DFT results

crystal & symmetry & functional & result \\
\hline
As2BiLa4P & P2/m & r2SCAN+rVV10 & C11 118 GPa; C12 35.8 GPa; C13 48.2 GPa; C22 118 GPa; C23 48.2 GPa; C33 106 GPa \\
Mo5V2 & C2/m & r2SCAN & C11 430 GPa; C12 152 GPa; C13 177 GPa; C22 455 GPa; C23 151 GPa; C33 432 GPa \\
In4NiPr & Cmcm & r2SCAN & C44 29.3 GPa; C55 50.9 GPa; C66 38.8 GPa \\
Al8CuY2 & P4/mmm & r2SCAN & C11 163 GPa; C12 21.5 GPa; C13 51.0 GPa; C33 171 GPa; C44 52.4 GPa; C66 63.5 GPa \\
BaBiO5V & P-1 & r2SCAN & C45 8.7 GPa; C46 -0.5 GPa; C56 8.8 GPa \\
F8V2Zr & C2/m & r2SCAN+U & C46 2.1 GPa \\
YB2C2 & P4/mbm & r2SCAN & C11 526 GPa; C12 214 GPa; C13 39.3 GPa; C33 235 GPa; C44 92.6 GPa; C66 182 GPa \\
AuNSr2 & R-3m & r2SCAN & C11 81.5 GPa; C12 28.9 GPa; C13 31.2 GPa; C33 87.5 GPa; C44 28.7 GPa; C14 9.1 GPa \\
GeInIr & P4/nmm & r2SCAN & C11 179 GPa; C12 116 GPa; C13 118 GPa; C33 168 GPa; C44 22.5 GPa; C66 21.0 GPa \\
Ho2O4SeSi & Pbcm & r2SCAN & C11 219 GPa; C12 83.2 GPa; C13 59.7 GPa; C22 244 GPa; C23 69.2 GPa; C33 227 GPa \\
Cu5MnSn2 & P4/mmm & r2SCAN & C11 167 GPa; C12 60.5 GPa; C13 114 GPa; C33 123 GPa; C44 52.8 GPa; C66 28.4 GPa \\
AgCsO6P2 & P2_1/c & r2SCAN & C11 43.2 GPa; C12 25.1 GPa; C13 26.5 GPa; C22 64.4 GPa; C23 36.9 GPa; C33 52.2 GPa \\
AlCr4CuSe8 & F-43m & r2SCAN & C11 121 GPa; C12 59.5 GPa; C44 44.7 GPa \\
MoPd4Pt & P2/m & r2SCAN & C11 355 GPa; C12 165 GPa; C13 138 GPa; C22 359 GPa; C23 129 GPa; C33 374 GPa \\
Pt4TaZr & C2/m & r2SCAN & C46 -16.4 GPa \\
Mg5PdPt4 & P4/mmm & r2SCAN & C11 225 GPa; C12 67.8 GPa; C13 108 GPa; C33 158 GPa; C44 83.2 GPa; C66 63.2 GPa \\
Al3RuSn2Y3 & P-62m & r2SCAN & C11 130 GPa; C12 43.0 GPa; C13 59.5 GPa; C33 172 GPa; C44 79.7 GPa \\
C2MnY2 & Pnma & r2SCAN & C11 189 GPa; C12 45.5 GPa; C13 71.8 GPa; C22 280 GPa; C23 60.5 GPa; C33 196 GPa \\
B2S4Sr & Cc & r2SCAN & C11 50.6 GPa; C12 27.7 GPa; C13 27.8 GPa; C22 54.9 GPa; C23 26.1 GPa; C33 96.3 GPa \\
Au5Ca6 & Immm & r2SCAN & C11 70.2 GPa; C12 34.4 GPa; C13 37.4 GPa; C22 75.8 GPa; C23 30.5 GPa; C33 69.0 GPa \\
GaGe3Sr2 & Cm & r2SCAN & C44 57.0 GPa; C55 41.2 GPa; C66 24.7 GPa; C15 -19.8 GPa; C25 4.4 GPa; C35 -7.3 GPa \\
Cu3SeTe3Ti & R3m & r2SCAN+rVV10 & C11 60.4 GPa; C12 21.3 GPa; C13 25.4 GPa; C33 49.1 GPa; C44 8.4 GPa; C14 3.9 GPa \\
Co2Hf3Sc2 & C2/m & r2SCAN & C11 153 GPa; C12 65.6 GPa; C13 71.9 GPa; C22 168 GPa; C23 67.8 GPa; C33 159 GPa \\
DyGe2Ir & Immm & r2SCAN & C11 217 GPa; C12 63.5 GPa; C13 110 GPa; C22 279 GPa; C23 88.1 GPa; C33 205 GPa \\